Computed values

HfNiGa [P-62m]
functional: r²SCAN
remark: has imaginary modes; without LO-TO splitting
top optical phonon: 245 cm-1

Ga3LaCaS7 [P21]
functional: r²SCAN
remark: without LO-TO splitting
top optical phonon: 430 cm-1

TeSe3O [P1]
functional: r²SCAN+rVV10
remark: without LO-TO splitting
top optical phonon: 641 cm-1

BaCaSn [P63mc]
functional: r²SCAN
remark: has imaginary modes; without LO-TO splitting
top optical phonon: 180 cm-1

monoclinic BaSi2O5
functional: r²SCAN
remark: without LO-TO splitting
top optical phonon: 1182 cm-1

GeAs4Se8 [F-43m]
functional: r²SCAN+rVV10
remark: without LO-TO splitting
top optical phonon: 262 cm-1

Pt4TiZr2Sb4 [I-42m]
functional: r²SCAN
remark: without LO-TO splitting
top optical phonon: 258 cm-1

MnMg3O4 [I4/mmm]
functional: r²SCAN+U
remark: without LO-TO splitting
top optical phonon: 520 cm-1

Sn5P6O24 [R-3]
functional: r²SCAN
remark: has imaginary modes; without LO-TO splitting
top optical phonon: 1214 cm-1

Co3C2O10Se2 [C2/m]
functional: r²SCAN+U
remark: without LO-TO splitting
top optical phonon: 1637 cm-1

Ag2HgSI2 [Cmc21]
functional: r²SCAN+rVV10
remark: without LO-TO splitting
top optical phonon: 345 cm-1

NaH2PO4·H2O [Pna21]
functional: r²SCAN
remark: without LO-TO splitting
top optical phonon: 3638 cm-1